Calculated properties

Formula, Space group, Method, Calculated band gap [eV], observed
zinc-blende CdTe, F-43m, PBE, 0.8, band gap = 1.49 eV (300 K)